DFT results

At the DFT-r2SCAN level, Al7FeAg16B8O32 (P1, #1) shows a mean atomic volume of 11 Å³/atom.
According to DFT-r2SCAN, Cu7Pt12Pd12Ir (P4/mmm, #123) has a formation enthalpy of -0.1 eV per atom.
According to DFT-HSE06, Sn2Ac2O7 (Fd-3m, #227) has a calculated smallest direct gap of 3.91 eV.
At the r2SCAN+U level, Mn15O16 (Cmmm, #65) shows a mean atomic volume of 11 Å³/atom.